Calculated properties

Hg$_4$PbSe$_5$ in #44, (100) surface plane, 4.4 Å thick by HSE06 → mean distance to the nearest neighbour 2.606 Å, distance between the film's outermost nuclei 3.129 Å, shortest distance between two atoms 2.569 Å
CoHfSi$_3$ in #65, (100) surface plane, 5.7 Å thick by r2SCAN → mean distance to the nearest neighbour 2.326 Å, distance between the film's outermost nuclei 4.111 Å, shortest distance between two atoms 2.143 Å
CoPSe in P21/c, (100) surface, 11.1 Å film by r2SCAN → mean distance to the nearest neighbour 2.229 Å, distance between the film's outermost nuclei 9.394 Å, shortest distance between two atoms 2.126 Å
mercury selenide (HgSe) in #31, (100) surface plane, 7.9 Å thick by PBEsol → mean distance to the nearest neighbour 2.569 Å, distance between the film's outermost nuclei 6.824 Å, shortest distance between two atoms 2.568 Å
CoPtZn$_2$ in #225, (110) surface plane, 8.3 Å thick by r2SCAN → mean distance to the nearest neighbour 2.556 Å, distance between the film's outermost nuclei 6.743 Å, shortest distance between two atoms 2.542 Å
GeLaMn$_2$Si in #107, (100) surface plane, 6.0 Å thick by PBEsol → mean distance to the nearest neighbour 2.469 Å, distance between the film's outermost nuclei 4.091 Å, shortest distance between two atoms 2.265 Å
Ti5Ru6As in Immm, (001) surface, 6.4 Å film by r2SCAN → mean distance to the nearest neighbour 2.568 Å, distance between the film's outermost nuclei 4.409 Å, shortest distance between two atoms 2.521 Å
Sc2TiZn3 in P4/mmm, (101) surface, 12.3 Å film by r2SCAN → mean distance to the nearest neighbour 2.758 Å, distance between the film's outermost nuclei 11.64 Å, shortest distance between two atoms 2.621 Å
IrSi in P21/c, (010) surface, 11.4 Å film by r2SCAN → mean distance to the nearest neighbour 2.390 Å, distance between the film's outermost nuclei 9.706 Å, shortest distance between two atoms 2.315 Å
Cs$_2$Se$_4$SrZn$_2$ in #12, (010) surface plane, 6.3 Å thick by HSE06 → mean distance to the nearest neighbour 2.699 Å, distance between the film's outermost nuclei 4.476 Å, shortest distance between two atoms 2.251 Å
CuMgP in #129, (001) surface plane, 12.2 Å thick by HSE06 → mean distance to the nearest neighbour 2.528 Å, distance between the film's outermost nuclei 10.05 Å, shortest distance between two atoms 2.438 Å
BaPd$_2$Sb$_2$ in #129, (100) surface plane, 4.7 Å thick by r2SCAN → mean distance to the nearest neighbour 2.734 Å, distance between the film's outermost nuclei 2.926 Å, shortest distance between two atoms 2.627 Å